an isolated pair of neutral Sb and Ba atoms, lowest electronic state found, relative to the separate atoms | scalar-relativistic MP2 (remark: not checked against measurements) | interaction energy at a separation of 1.6 Å 36.98 eV | interaction energy at a separation of 1.8 Å 17.85 eV | interaction energy at a separation of 2 Å 8.369 eV | interaction energy at a separation of 2.2 Å 3.202 eV | interaction energy at a separation of 2.4 Å 0.686 eV | interaction energy at a separation of 2.6 Å -0.424 eV
an isolated pair of neutral As and Br atoms, lowest electronic state found, relative to the separate atoms | scalar-relativistic LDA (remark: not checked against measurements) | interaction energy at a separation of 0.6 Å 1043.6 eV | interaction energy at a separation of 0.7 Å 577.1 eV | interaction energy at a separation of 0.8 Å 335.3 eV | interaction energy at a separation of 0.9 Å 206.1 eV | interaction energy at a separation of 1 Å 131.8 eV | interaction energy at a separation of 1.1 Å 85.73 eV
isolated neutral Ta–W atom pair, lowest electronic state found, relative to the separate atoms | scalar-relativistic ωB97M-V (remark: not checked against measurements; lacks spin-orbit coupling, which matters here) | interaction energy at a separation of 1.8 Å 0.076 eV | interaction energy at a separation of 2 Å -2.232 eV
an isolated pair of neutral Ag and Cs atoms, lowest electronic state found, relative to the separate atoms | scalar-relativistic ωB97M-V (remark: not checked against measurements) | interaction energy at a separation of 0.8 Å 722.0 eV | interaction energy at a separation of 0.9 Å 459.1 eV | interaction energy at a separation of 1 Å 289.2 eV | interaction energy at a separation of 1.1 Å 183.2 eV | interaction energy at a separation of 1.2 Å 117.6 eV | interaction energy at a separation of 1.3 Å 76.69 eV
isolated neutral Al–Sb atom pair, lowest electronic state found, relative to the separate atoms | scalar-relativistic ωB97M-V (remark: not checked against measurements) | interaction energy at a separation of 2 Å 0.356 eV | interaction energy at a separation of 2.2 Å -1.093 eV | interaction energy at a separation of 2.4 Å -1.660 eV
an isolated pair of neutral He and Xe atoms, lowest electronic state found, relative to the separate atoms | scalar-relativistic Hartree-Fock (remark: the same calculation in r2SCAN missed its lab check on noble gases' repulsion below 80 eV) | interaction energy at a separation of 2.4 Å 0.522 eV | interaction energy at a separation of 2.6 Å 0.272 eV | interaction energy at a separation of 2.8 Å 0.141 eV | interaction energy at a separation of 3 Å 0.072 eV | interaction energy at a separation of 3.25 Å 0.031 eV
isolated neutral P–Ar atom pair, lowest electronic state found, relative to the separate atoms | scalar-relativistic MP2 (remark: not checked against measurements) | interaction energy at a separation of 0.15 Å 9683.5 eV | interaction energy at a separation of 0.2 Å 5571.4 eV | interaction energy at a separation of 0.25 Å 3512.3 eV | interaction energy at a separation of 0.3 Å 2400.5 eV | interaction energy at a separation of 0.35 Å 1742.6 eV | interaction energy at a separation of 0.4 Å 1244.1 eV
an isolated pair of neutral Ge and Pt atoms, lowest electronic state found, relative to the separate atoms | scalar-relativistic LDA (remark: not checked against measurements) | interaction energy at a separation of 0.35 Å 8580.1 eV | interaction energy at a separation of 0.4 Å 5865.9 eV | interaction energy at a separation of 0.45 Å 4137.6 eV | interaction energy at a separation of 0.5 Å 2963.7 eV | interaction energy at a separation of 0.6 Å 1547.8 eV | interaction energy at a separation of 0.7 Å 857.4 eV
isolated neutral Li–Si atom pair, lowest electronic state found, relative to the separate atoms | scalar-relativistic LDA (remark: not checked against measurements) | interaction energy at a separation of 0.6 Å 89.27 eV | interaction energy at a separation of 0.7 Å 53.66 eV | interaction energy at a separation of 0.8 Å 33.72 eV | interaction energy at a separation of 0.9 Å 22.19 eV | interaction energy at a separation of 1 Å 15.19 eV | interaction energy at a separation of 1.1 Å 10.68 eV
an isolated pair of neutral Ga and Ir atoms, lowest electronic state found, relative to the separate atoms | scalar-relativistic LDA (remark: not checked against measurements; lacks spin-orbit coupling, which matters here) | interaction energy at a separation of 1.6 Å 6.067 eV | interaction energy at a separation of 1.8 Å -1.100 eV | interaction energy at a separation of 2 Å -3.767 eV | interaction energy at a separation of 2.2 Å -4.405 eV
isolated neutral O–Hf atom pair, lowest electronic state found, relative to the separate atoms | scalar-relativistic PBE0 (remark: not checked against measurements; lacks spin-orbit coupling, which matters here) | interaction energy at a separation of 1.4 Å -3.816 eV | interaction energy at a separation of 1.5 Å -6.587 eV
isolated neutral P–Cu atom pair, lowest electronic state found, relative to the separate atoms | scalar-relativistic ωB97M-V (remark: not checked against measurements) | interaction energy at a separation of 1.8 Å -1.371 eV | interaction energy at a separation of 2 Å -2.184 eV
isolated neutral Mn–Br atom pair, lowest electronic state found, relative to the separate atoms | scalar-relativistic ωB97M-V (remark: not checked against measurements) | interaction energy at a separation of 1.2 Å 45.96 eV | interaction energy at a separation of 1.3 Å 29.00 eV | interaction energy at a separation of 1.4 Å 17.97 eV | interaction energy at a separation of 1.5 Å 10.66 eV | interaction energy at a separation of 1.6 Å 5.789 eV | interaction energy at a separation of 1.8 Å 0.452 eV
an isolated pair of neutral H and Ar atoms, lowest electronic state found, relative to the separate atoms | scalar-relativistic r2SCAN (remark: not checked against measurements) | interaction energy at a separation of 0.6 Å 40.05 eV | interaction energy at a separation of 0.7 Å 23.86 eV | interaction energy at a separation of 0.8 Å 14.87 eV | interaction energy at a separation of 0.9 Å 9.752 eV | interaction energy at a separation of 1 Å 6.706 eV | interaction energy at a separation of 1.1 Å 4.812 eV
an isolated pair of neutral Sc and As atoms, lowest electronic state found, relative to the separate atoms | scalar-relativistic MP2 (remark: not checked against measurements) | interaction energy at a separation of 0.6 Å 677.8 eV | interaction energy at a separation of 0.7 Å 410.1 eV | interaction energy at a separation of 0.8 Å 262.3 eV | interaction energy at a separation of 0.9 Å 170.6 eV | interaction energy at a separation of 1 Å 110.7 eV | interaction energy at a separation of 1.1 Å 71.82 eV
an isolated pair of neutral W and Re atoms, lowest electronic state found, relative to the separate atoms | scalar-relativistic ωB97M-V (remark: not checked against measurements; lacks spin-orbit coupling, which matters here) | interaction energy at a separation of 1.8 Å -0.192 eV | interaction energy at a separation of 2 Å -2.298 eV
isolated neutral Sn–Hf atom pair, lowest electronic state found, relative to the separate atoms | scalar-relativistic CCSD(T) (remark: not checked against measurements; lacks spin-orbit coupling, which matters here) | interaction energy at a separation of 1.8 Å 8.627 eV | interaction energy at a separation of 2 Å 2.192 eV | interaction energy at a separation of 2.2 Å -0.808 eV | interaction energy at a separation of 2.4 Å -2.008 eV
isolated neutral Te–Hf atom pair, lowest electronic state found, relative to the separate atoms | scalar-relativistic PBE0 (remark: not checked against measurements; lacks spin-orbit coupling, which matters here) | interaction energy at a separation of 1.8 Å 8.249 eV | interaction energy at a separation of 2 Å 0.426 eV | interaction energy at a separation of 2.2 Å -3.024 eV | interaction energy at a separation of 2.4 Å -4.211 eV
isolated neutral Cl–Rh atom pair, lowest electronic state found, relative to the separate atoms | scalar-relativistic PBE0 (remark: not checked against measurements) | interaction energy at a separation of 0.25 Å 8186.8 eV | interaction energy at a separation of 0.3 Å 5427.7 eV | interaction energy at a separation of 0.35 Å 3769.1 eV | interaction energy at a separation of 0.4 Å 2624.5 eV | interaction energy at a separation of 0.45 Å 1877.1 eV | interaction energy at a separation of 0.5 Å 1380.0 eV
isolated neutral Nb–In atom pair, lowest electronic state found, relative to the separate atoms | scalar-relativistic PBE0 (remark: not checked against measurements) | interaction energy at a separation of 2.4 Å -1.121 eV
isolated neutral Ga–Lu atom pair, lowest electronic state found, relative to the separate atoms | scalar-relativistic MP2 (remark: not checked against measurements) | interaction energy at a separation of 1 Å 163.7 eV | interaction energy at a separation of 1.1 Å 103.8 eV | interaction energy at a separation of 1.2 Å 66.55 eV | interaction energy at a separation of 1.3 Å 43.14 eV | interaction energy at a separation of 1.4 Å 28.30 eV | interaction energy at a separation of 1.5 Å 18.80 eV
isolated neutral Xe–Bi atom pair, lowest electronic state found, relative to the separate atoms | scalar-relativistic ωB97M-V (remark: not checked against measurements) | interaction energy at a separation of 0.4 Å 9435.3 eV | interaction energy at a separation of 0.45 Å 6655.1 eV | interaction energy at a separation of 0.5 Å 4856.4 eV | interaction energy at a separation of 0.6 Å 2727.8 eV | interaction energy at a separation of 0.7 Å 1601.6 eV | interaction energy at a separation of 0.8 Å 991.9 eV
isolated neutral Ru–Ru atom pair, lowest electronic state found, relative to the separate atoms | scalar-relativistic MP2 (remark: not checked against measurements; far from CCSD(T), as second order isn't enough) | interaction energy at a separation of 1.5 Å 5.249 eV | interaction energy at a separation of 1.6 Å -1.179 eV | interaction energy at a separation of 1.8 Å -7.188 eV | interaction energy at a separation of 2 Å -9.232 eV
an isolated pair of neutral N and Ge atoms, lowest electronic state found, relative to the separate atoms | scalar-relativistic ωB97M-V (remark: not checked against measurements) | interaction energy at a separation of 1.5 Å -2.811 eV
an isolated pair of neutral H and Hg atoms, lowest electronic state found, relative to the separate atoms | scalar-relativistic MP2 (remark: not checked against measurements) | interaction energy at a separation of 1.3 Å 1.503 eV | interaction energy at a separation of 1.4 Å 0.647 eV | interaction energy at a separation of 1.5 Å 0.187 eV | interaction energy at a separation of 1.6 Å -0.025 eV
isolated neutral He–As atom pair, lowest electronic state found, relative to the separate atoms | scalar-relativistic Hartree-Fock (remark: not checked against measurements) | interaction energy at a separation of 2.2 Å 0.680 eV | interaction energy at a separation of 2.4 Å 0.384 eV | interaction energy at a separation of 2.6 Å 0.215 eV | interaction energy at a separation of 2.8 Å 0.119 eV | interaction energy at a separation of 3 Å 0.066 eV
isolated neutral S–Pb atom pair, lowest electronic state found, relative to the separate atoms | scalar-relativistic CCSD(T) (remark: not checked against measurements; lacks spin-orbit coupling, which matters here) | interaction energy at a separation of 1.6 Å 9.014 eV | interaction energy at a separation of 1.8 Å 0.378 eV | interaction energy at a separation of 2 Å -3.273 eV | interaction energy at a separation of 2.2 Å -4.460 eV
an isolated pair of neutral N and Br atoms, lowest electronic state found, relative to the separate atoms | scalar-relativistic Hartree-Fock (remark: not checked against measurements) | interaction energy at a separation of 0.4 Å 994.8 eV | interaction energy at a separation of 0.45 Å 716.7 eV | interaction energy at a separation of 0.5 Å 529.5 eV | interaction energy at a separation of 0.6 Å 309.1 eV | interaction energy at a separation of 0.7 Å 190.7 eV | interaction energy at a separation of 0.8 Å 117.2 eV
an isolated pair of neutral Ar and Zn atoms, lowest electronic state found, relative to the separate atoms | scalar-relativistic ωB97M-V (remark: not checked against measurements) | interaction energy at a separation of 1.1 Å 54.71 eV | interaction energy at a separation of 1.2 Å 36.93 eV | interaction energy at a separation of 1.3 Å 25.02 eV | interaction energy at a separation of 1.4 Å 17.08 eV | interaction energy at a separation of 1.5 Å 11.81 eV | interaction energy at a separation of 1.6 Å 8.293 eV
isolated neutral K–Ca atom pair, lowest electronic state found, relative to the separate atoms | scalar-relativistic CCSD(T) (remark: not checked against measurements) | interaction energy at a separation of 3 Å 0.710 eV | interaction energy at a separation of 3.25 Å 0.326 eV | interaction energy at a separation of 3.5 Å 0.092 eV | interaction energy at a separation of 3.75 Å -0.033 eV
isolated neutral K–Mo atom pair, lowest electronic state found, relative to the separate atoms | scalar-relativistic MP2 (remark: not checked against measurements; less sure, as one determinant describes the pair poorly) | interaction energy at a separation of 2.2 Å 1.802 eV | interaction energy at a separation of 2.4 Å 0.857 eV | interaction energy at a separation of 2.6 Å 0.260 eV | interaction energy at a separation of 2.8 Å -0.105 eV | interaction energy at a separation of 3 Å -0.311 eV
an isolated pair of neutral B and Ni atoms, lowest electronic state found, relative to the separate atoms | scalar-relativistic Hartree-Fock (remark: not checked against measurements) | interaction energy at a separation of 0.35 Å 789.6 eV | interaction energy at a separation of 0.4 Å 565.2 eV | interaction energy at a separation of 0.45 Å 413.7 eV | interaction energy at a separation of 0.5 Å 304.6 eV | interaction energy at a separation of 0.6 Å 166.4 eV | interaction energy at a separation of 0.7 Å 90.61 eV